compound & system & functional & remark & result \\
\hline
Pt(001)/P4mm-PbTiO₃(001)/Pt(001) junction in short circuit & 17 cation planes thick, ending in TiO2, fcc Pt strained to fit the film, abrupt single-domain model, with Nb in place of all the outermost cations at its top interface, polarized toward the top interface, planes counted from the interface that the polarization points away from & r²SCAN+rVV10 & not checked against measurements & electronic density of states D(E_F) in cation layer 13 0.00010 per eV per cation; electronic density of states D(E_F) in cation layer 14 0.00024 per eV per cation; electronic density of states D(E_F) in cation layer 15 0.0047 per eV per cation; electronic density of states D(E_F) in cation layer 16 0.0056 per eV per cation; electronic density of states D(E_F) in cation layer 17 0.14 per eV per cation \\
tetragonal-phase (P4mm) PbTiO₃(001) with SrO-terminated SrRuO₃(001) top and bottom contacts shorted together & 25 cation planes thick, ending in TiO2, cubic perovskite SrRuO3 strained to fit the film, abrupt single-domain model, planes counted from the interface that the polarization points away from & r²SCAN+rVV10 & not checked against measurements & electronic density of states D(E_F) in cation layer 13 2.9e-08 per eV per cation; electronic density of states D(E_F) in cation layer 14 3.3e-07 per eV per cation; electronic density of states D(E_F) in cation layer 15 2.6e-07 per eV per cation; electronic density of states D(E_F) in cation layer 16 3e-06 per eV per cation; electronic density of states D(E_F) in cation layer 17 3.5e-06 per eV per cation; electronic density of states D(E_F) in cation layer 18 2.6e-05 per eV per cation \\